Computed values

* monoclinic HfO2 in P21/c, Y on Hf's site next to interstitial H, charge 0, C1 symmetry, local vibrational mode: the highest of 2, mainly a stretch of O-H: HSE06 at r2SCAN's lattice harmonic wavenumber 3583 cm-1
* β-Si3N4(0001) with 6.0 NH2 and 6.0 NH per nm², band of the N-H stretch of hydrogen-bonded NH2 bonded to Hf and Si (one mode per cell) at the reacting site after the step N-H* + Hf(OMe)4 → N-Hf(OMe)3* + MeOH, 1.5 nm² cell: DFT (PBEsol) (remark: such values missed their lab check in r2SCAN+rVV10; the product may have lower forms) harmonic wavenumber 3163 cm-1